compound  space group  system  method  remark  A_iso(⁸⁹Y) [MHz]  ⁸⁹Y uniaxial hyperfine constant (A∥ − a_iso)/2 [MHz]
cubic Y2O3  Ia-3  F on O's site next to F on O's site, charge -1, spin 1/2, about C1 symmetry, nucleus: Y with 4 O at 2.19 to 2.34 Å and 1 F at 2.34 Å, with the most spin  DD-PBE0 on HSE06 geometries  hardly checked against measurements for such a metal; the orbital term is left out, and may be large; the isotropic part lacks core polarization  -53.0  -2.90